{"formula": "Fe4ZnGa3", "sg": "R-3m, No. 166", "case": "-2.4% [1-100] uniaxial strain, lateral dimensions fixed", "xc": "DFT-HSE06", "net spin moment [μ_B/atom]": 1.24}
{"formula": "Mn2AlB2 MAB phase", "xc": "DFT-PBEsol", "net spin moment [μ_B/atom]": 0.14}
{"formula": "FeCoNi2", "sg": "Pmmm", "xc": "DFT-r2SCAN", "net spin moment [μ_B/atom]": 1.52}
{"formula": "Fe2B", "sg": "I4/mcm, No. 140", "case": "ε_biax = +2.4% in the (001) plane", "xc": "PBEsol+SOC", "net spin moment [μ_B/atom]": 1.16, "expt.": "unstrained Fe2B (CuAl2 type, I4/mcm): saturation moment per atom 1.27 μB"}
{"formula": "CoIr3", "sg": "I4/mmm, No. 139", "xc": "DFT-HSE06", "net spin moment [μ_B/atom]": 0.68}
{"formula": "FeCo3Pd", "sg": "P-1", "case": "P-1 order with 75% unlike pairs", "xc": "DFT-HSE06", "net spin moment [μ_B/atom]": 1.85}
{"formula": "Fe2Mn3Pd4", "sg": "C2/m, No. 12", "xc": "DFT-r2SCAN", "remark": "not the ground state", "net spin moment [μ_B/atom]": 2.23}
{"formula": "Mn2NiMoO6", "sg": "R3, No. 146", "xc": "DFT-PBEsol", "remark": "doubtful", "net spin moment [μ_B/atom]": 0.72}
{"formula": "CoAuAl", "sg": "F-43m, No. 216", "xc": "optB88-vdW", "remark": "not the ground state", "net spin moment [μ_B/atom]": 0.47}
{"formula": "BaVNiP2", "sg": "I-4m2, No. 119", "case": "ε_biax = +1% in the (001) plane", "xc": "OFR2", "net spin moment [μ_B/atom]": 0.20}
{"formula": "Pd9NiAg2", "sg": "P4/mmm, No. 123", "xc": "TM", "remark": "doubtful: the k-mesh, or the interpolation on it, may be too coarse", "net spin moment [μ_B/atom]": 0.15}
{"formula": "B2 NiMn", "sg": "Pm-3m, No. 221", "case": "+2% [001] uniaxial strain, lateral dimensions fixed", "xc": "WC", "net spin moment [μ_B/atom]": 2.15}
{"formula": "Fe2WCSn", "sg": "P4/mmm, No. 123", "case": "ε_biax = +1% in the (001) plane", "xc": "DFT-HSE06", "net spin moment [μ_B/atom]": 0.83}
{"formula": "Rb2MnBr4", "sg": "Fmmm, No. 69", "case": "-1% strain applied along the [001] axis", "xc": "DFT-PBEsol", "net spin moment [μ_B/atom]": 0.00}
{"formula": "FeRu4In5", "sg": "P4/mmm, No. 123", "case": "at a pressure of 10 GPa", "xc": "PBEsol+SOC", "net spin moment [μ_B/atom]": 0.20}
{"formula": "MnAgCuAl", "sg": "F-43m, No. 216", "case": "ε_biax = -1% in the (001) plane", "xc": "DFT-r2SCAN", "net spin moment [μ_B/atom]": 0.99}